First-principles data

r2SCAN+rVV10 gives a P dopant on a S site (PS) (site 2 of 2) in Ga3SSe2 (space group P3m1) (1 in 6) (remark: doubtful) a total magnetization of the cell of 0.125 Bohr magnetons and a maximum spin magnetic moment on a single atom of 0.040 Bohr magnetons.
r2SCAN+rVV10 gives AlCuNiTi(110) surface (space group F-43m) (8.3 Å film) an electronic density of states near the Fermi level (within about 0.2 eV) of 0.612 states/eV per atom.
r2SCAN0 gives a Cu dopant on a Mn site (CuMn) in Ca2MnSe3 (space group Cmcm) (1 in 6) a calculated widest band gap in the vicinity of the Fermi level of 2.478 eV, a total magnetization of the cell of 24 Bohr magnetons and a maximum spin magnetic moment on a single atom of 4.445 Bohr magnetons.
HISS gives Ag2Pd5(100) surface (space group C2/c) (12.3 Å film) (remark: doubtful: it includes the strain energy of another functional's geometry) an E_surf of 1.51 J m-2.
r2SCAN+rVV10 gives CoGaGeRu(110) surface (space group F-43m) (6.2 Å film) a work function Φ of 4.90 eV.
DFT-PBEsol predicts that LaO4Y(010) surface (space group Cm) (5.9 Å film) has an ionization potential of 3.72 eV.
DFT-r2SCAN predicts that Ti2V6C4AsP3 (space group Cm) has a formation energy referenced to the P3m1 phases of TiV3C2P2 and TiV3C2As2 of 6.183 meV atom⁻¹.
DFT (LDA) predicts that MgO6Si2Zn(110) surface (space group C2/c) (12.9 Å film) has an ionization potential of 7.07 eV.
DFT-r2SCAN gives the neutral Ti vacancy (VTi) in Al3Co4Ti (space group I4/mmm) (32-atom cell) an average outward movement of the atoms coordinating the defect site of -0.033 Å and a largest host-atom relaxation distance of 0.060 Å.
r2SCAN+SOC gives Cd2Hg2SSe3 (space group Pm) a calculated E_LUMO − E_HOMO of 0.112 eV.
DFT-r2SCAN predicts that Ge2Y3 (space group P4/mbm) has an electronic density of states near the Fermi level (within about 0.2 eV) of 0.809 states/eV per atom.
PET-OMat-S (machine-learned potential) predicts that Al4FeGe2Sc2 (space group I4/mmm) (remark: without LO-TO splitting) has a maximum zone-center phonon frequency (no LO-TO splitting) of 387 cm^-1.
optB88-vdW gives ordered Ba0.75Ca0.25(110) surface (space group P4/mmm) (10.1 Å film) (remark: doubtful: it includes the strain energy of another functional's geometry) an E_surf of 0.39 J m-2.
DFT-HSE06 gives a Cu dopant on an In site (CuIn) in InPd3 (space group Pm-3m) (12.5% Cu) an electronic density of states near the Fermi level (within about 0.4 eV) of 0.576 states/eV per atom.
r2SCAN+SOC gives the neutral Ge vacancy (VGe) in BaGe2Ru2 (space group Fddd) (30-atom cell, from the pure elements) (remark: doubtful: it includes the strain energy of another functional's geometry) an E_form of 4.43 eV.
BEEF-vdW gives Ba3As2Sb (space group P-62m) a volume of 39.8 Å3/atom.